tetragonal Pb4SnSeTe4(110) surface (#107), 12.7 Å thick
functional: DFT (PBEsol)
calculated band-gap energy: 0.58 eV

monoclinic ScIrO4(010) surface (#14), 7.6 Å thick
functional: optB86b-vdW
remark: doubtful: it includes the strain energy of another functional's geometry
surface energy per unit area: 1.77 J/m2

tetragonal La2Pt4Al3Si (#115), Au on the Pt site (AuPt) (site 1 of 3), substituted fraction x = 1/16
functional: DFT (r2SCAN)
electronic DOS in a window of about ±0.4 eV centered on the Fermi energy: 0.551 states/eV per atom

rhombohedral NaAg2InCl6 (#146), Sn on the In site (SnIn), substituted fraction x = 1/4
functional: DD-RSH-CAM
calculated energy separation between the highest filled and lowest empty states: 2.206 eV
total magnetization of the cell: 1 μB
maximum site-projected spin moment: 0.392 μB

triclinic Li2IrBr2Cl4 (#2)
functional: optPBE-vdW
electronic DOS in a window of about ±0.4 eV centered on the Fermi energy: 0.691 states/eV per atom
excess enthalpy over a mechanical mixture of R-3 Li2IrCl6 and R-3 Li2IrBr6: -0.101 meV per atom

triclinic Ga7As5Sb2 (#1), neutral O interstitial (O_i), 28-site supercell, all Δμ = 0 relative to the elemental phases
functional: DFT (PBEsol)
defect formation enthalpy ΔHf: -1.13 eV

ScTiCu4Al2 (P4/mmm), Si substituting for Al (14-fold site), 1 in 8
functional: rMS-RPBEl
electronic DOS in a window of about ±0.4 eV centered on the Fermi energy: 0.301 states/eV per atom

HfZr2N (Cmc21), (100) surface, 6.4 Å film
functional: DFT (r2SCAN)
surface energy per unit area: 2.19 J/m2